compound	space group	case	theory	result
tetragonal NiAl₂	No. 140	-	r2SCAN+rVV10	average DOS within approximately ±0.2 eV of the Fermi level 0.348 states/eV per atom
rhombohedral ZnSiN₂	No. 160	-	SevenNet-l3i5+D3(BJ) (machine-learned potential)	cell volume per atom 10.5 Å³/atom
triclinic Ba₂Ra₄As₃I₃	No. 2	-	N12-SX	theoretical E_g 1.96 eV
hexagonal CdSe	-	-1% axial strain in the [11̄00] direction	r2SCAN	E_strained − E_unstrained 0.429 meV atom⁻¹; tension-positive uniaxial stress -0.412 GPa